With r2SCAN-D4//ωB97X-D3(BJ), we obtain for the gas-phase dissociative ionization e⁻ + B(NCO)3 → B(NCO)2 + NCO⁺ + 2 e⁻ (remark: not checked against measurements) a thermochemical onset at 0 K of 17.11 eV.

With ωB97M-V//ωB97X-D3(BJ), we obtain for the gas-phase dissociative ionization e⁻ + BBr3(OMe2) → BBr2(OMe2) + Br⁺ + 2 e⁻ (remark: not checked against measurements) a thermochemical onset at 0 K of 15.82 eV.

Calculations on the gas-phase reaction of Te(SiH3) with a free electron to produce Te and the SiH3⁻ anion with PBE0-D3(BJ)//ωB97X-D3(BJ) (remark: not checked against measurements) yield a thermochemical onset at 0 K of 1.37 eV.

With CCSD(T)//ωB97X-D3(BJ), we obtain for the gas-phase EI fragmentation pathway SnF3(NH2) + e⁻ → SnF2(NH2) + F⁺ + 2e⁻ (remark: not checked against measurements) a thermochemical onset at 0 K of 22.10 eV.

With ωB97M-V//ωB97X-D3(BJ), we obtain for the gas-phase dissociative ionization e⁻ + Cu(acac)2 → Cu(acac)⁺ + acac + 2 e⁻ (acac: acetylacetonato) (remark: not checked against measurements) a thermochemical onset at 0 K of 10.76 eV.

Calculations on the gas-phase ion-pair formation e⁻ + In(allyl) → In⁺ + allyl⁻ + e⁻ with CCSD(T)//ωB97X-D3(BJ) (remark: not checked against measurements; a structure keeps a stray imaginary mode) yield a thermochemical onset at 0 K of 7.19 eV.

With B2GP-PLYP-D3(BJ)//ωB97X-D3(BJ), we obtain for dissociative electron attachment to gas-phase Al(GeH3)Cl2 yielding Al(GeH3)Cl⁻ + Cl (remark: not checked against measurements) a thermochemical onset at 0 K of 3.00 eV.

Calculations on dissociative electron attachment to gas-phase MoO2FCl yielding MoO2F⁻ + Cl with ωB97M-V//ωB97X-D3(BJ) (remark: not checked against measurements) yield a thermochemical onset at 0 K of 1.83 eV.

With B2GP-PLYP-D3(BJ)//ωB97X-D3(BJ), we obtain for the gas-phase dissociative ionization e⁻ + AlMe2(NiPr2) → AlMe2⁺ + NiPr2 + 2 e⁻ (remark: not checked against measurements) a thermochemical onset at 0 K of 10.10 eV.

With ωB97M-V//ωB97X-D3(BJ), we obtain for the gas-phase dissociative electron attachment e⁻ + CpH → C5H5⁻ (SMILES [C]1=CCC=C1) + H (parent molecule: cyclopentadiene) (remark: not checked against measurements) a thermochemical onset at 0 K of 3.81 eV.

With B2GP-PLYP-D3(BJ)//ωB97X-D3(BJ), we obtain for the gas-phase ion-pair formation e⁻ + TaCpCl4 → TaCl4⁺ + Cp⁻ + e⁻ (remark: not checked against measurements) a thermochemical onset at 0 K of 8.39 eV.

Calculations on the EI fragmentation CaS + e⁻ → S⁺ + Ca + 2e⁻ in the gas phase with B2GP-PLYP-D3(BJ)//ωB97X-D3(BJ) (remark: not checked against measurements) yield a thermochemical onset at 0 K of 13.46 eV.

With ωB97M-V//ωB97X-D3(BJ), we obtain for the gas-phase dissociative electron attachment e⁻ + Si(GeH3)(OMe)3 → Si(OMe)3 + GeH3⁻ (remark: not checked against measurements) a thermochemical onset at 0 K of 1.70 eV.

With CCSD(T)//ωB97X-D3(BJ), we obtain for the gas-phase dissociative ionization e⁻ + SiH3(NEtMe) → SiH2(NEtMe) + H⁺ + 2 e⁻ (remark: not checked against measurements) a thermochemical onset at 0 K of 17.39 eV.

With ωB97M-V//ωB97X-D3(BJ), we obtain for the gas-phase dissociative electron attachment e⁻ + MoCl2I → MoClI + Cl⁻ (remark: not checked against measurements) a thermochemical onset at 0 K of 0.29 eV.

With PBE0-D3(BJ)//ωB97X-D3(BJ), we obtain for the gas-phase EI fragmentation pathway TiCl3(NH2) + e⁻ → TiCl2(NH2) + Cl⁺ + 2e⁻ (remark: not checked against measurements) a thermochemical onset at 0 K of 16.92 eV.

Calculations on electron-impact ion-pair formation from gas-phase ZrFCl3 giving ZrCl3⁺ and F⁻ with PBE0-D3(BJ)//ωB97X-D3(BJ) (remark: not checked against measurements) yield a thermochemical onset at 0 K of 10.96 eV.

Calculations on the gas-phase dissociative electron attachment e⁻ + PO2(OH) → PO2 + OH⁻ with ωB97M-V//ωB97X-D3(BJ) (remark: not checked against measurements) yield a thermochemical onset at 0 K of 2.84 eV.

With r2SCAN-D4//ωB97X-D3(BJ), we obtain for the gas-phase dissociative ionization e⁻ + FeCp(SiH3)(CO)2 → FeCp(SiH3)(CO) + CO⁺ + 2 e⁻ (remark: not checked against measurements; the double hybrid and the other functionals disagree) a thermochemical onset at 0 K of 16.21 eV.

Calculations on the gas-phase EI fragmentation pathway TiO(OH)2 + e⁻ → Ti(OH)2 + O⁺ + 2e⁻ with PBE0-D3(BJ)//ωB97X-D3(BJ) (remark: not checked against measurements) yield a thermochemical onset at 0 K of 20.43 eV.

Calculations on the gas-phase dissociative electron attachment e⁻ + CHCl=CHCl → CHCl⁻ + CHCl (parent molecule: (Z)-1,2-dichloroethylene) with ωB97M-V//ωB97X-D3(BJ) (remark: not checked against measurements; a ground state's spin is unsure) yield a thermochemical onset at 0 K of 5.32 eV.

With B2GP-PLYP-D3(BJ)//ωB97X-D3(BJ), we obtain for the gas-phase ion-pair formation e⁻ + SeH(SiMe3) → SeH⁻ + SiMe3⁺ + e⁻ (remark: not checked against measurements) a thermochemical onset at 0 K of 7.61 eV.

Calculations on the gas-phase DEA reaction BeF2 + e⁻ → BeF + F⁻ with PBE0-D3(BJ)//ωB97X-D3(BJ) (remark: not checked against measurements) yield a thermochemical onset at 0 K of 3.69 eV.

With CCSD(T)//ωB97X-D3(BJ), we obtain for the gas-phase ion-pair formation e⁻ + MoO2Cl(OH) → MoOCl(OH)⁺ + O⁻ + e⁻ (remark: not checked against measurements; some of this molecule's thresholds have a large triples correction) a thermochemical onset at 0 K of 13.58 eV.

Calculations on the gas-phase dissociative ionization e⁻ + NiHBr → NiH⁺ + Br + 2 e⁻ with r2SCAN-D4//ωB97X-D3(BJ) (remark: not checked against measurements) yield a thermochemical onset at 0 K of 11.72 eV.

Calculations on the gas-phase dissociative electron attachment e⁻ + In(NEtMe)2 → In(NEtMe) + NEtMe⁻ with PBE0-D3(BJ)//ωB97X-D3(BJ) (remark: not checked against measurements) yield a thermochemical onset at 0 K of 0.11 eV.

Calculations on the gas-phase dissociative ionization e⁻ + SiF(NMe2) → Si(NMe2) + F⁺ + 2 e⁻ with r2SCAN-D4//ωB97X-D3(BJ) (remark: not checked against measurements) yield a thermochemical onset at 0 K of 23.74 eV.

With B2GP-PLYP-D3(BJ)//ωB97X-D3(BJ), we obtain for the gas-phase dissociative electron attachment e⁻ + CNMe → CN⁻ + CH3 (parent molecule: methyl isocyanide) (remark: not checked against measurements) a thermochemical onset at 0 K of 0.31 eV.

With PBE0-D3(BJ)//ωB97X-D3(BJ), we obtain for the gas-phase dissociative electron attachment e⁻ + Zr(OMe)2 → Zr(OMe)⁻ + OCH3 (remark: not checked against measurements; a ground state's spin is unsure) a thermochemical onset at 0 K of 4.35 eV.

With CCSD(T)//ωB97X-D3(BJ), we obtain for the gas-phase dissociative electron attachment e⁻ + HfCl2(OEt) → HfCl(OEt) + Cl⁻ (remark: not checked against measurements; the spin-orbit correction may lower a closed shell slightly too much) a thermochemical onset at 0 K of 1.46 eV.

Calculations on the gas-phase dissociative ionization e⁻ + TeH(OSiMe3) → TeH + OSiMe3⁺ (rearranged) + 2 e⁻ with PBE0-D3(BJ)//ωB97X-D3(BJ) (remark: not checked against measurements) yield a thermochemical onset at 0 K of 8.57 eV.

Calculations on the gas-phase dissociative electron attachment e⁻ + BCl2Br → BClBr + Cl⁻ with CCSD(T)//ωB97X-D3(BJ) (remark: not checked against measurements) yield a thermochemical onset at 0 K of 1.49 eV.